DFT results

free-standing HfO2 slab (parent phase: polar orthorhombic Pca21, orientation: (101), cation layers: 8), [001] polar axis, two-sided HCl adsorption, 3 per side per 36 Å² cell, sides defined by the as-cut polarization; r2SCAN+rVV10 (remark: not checked against measurements; the film left that phase as it relaxed, and what it became depends on the search); change from the bulk in the spacing between cation layers 1 and 2 (counted from the polarization's positive face) 6.1 %; change from the bulk in the spacing between cation layers 2 and 3 (counted from the polarization's positive face) 7.3 %; change from the bulk in the spacing between cation layers 3 and 4 (counted from the polarization's positive face) 5.9 %; change from the bulk in the spacing between cation layers 4 and 5 (counted from the polarization's positive face) 7.7 %; change from the bulk in the spacing between cation layers 5 and 6 (counted from the polarization's positive face) 5.6 %; change from the bulk in the spacing between cation layers 6 and 7 (counted from the polarization's positive face) 7.5 %